Computed values

crystal, system, functional, remark, transition level above valence band of monolayer MoS2 (+1/0) [eV], transition level below conduction band of monolayer MoS2 (+1/0) [eV], transition level above valence band of amorphous Al2O3 (+1/0) [eV], transition level below conduction band of amorphous Al2O3 (+1/0) [eV]
O vacancy near the interface of amorphous Al2O3 on one-layer MoS2, "interface 2, depth 4.8 Å into a-Al2O3, 3 aluminum neighbors", HSE06+D3(BJ), one site in one model; one charge is only metastable; this method missed its lab check, 3.11, -0.99, 4.02, 1.42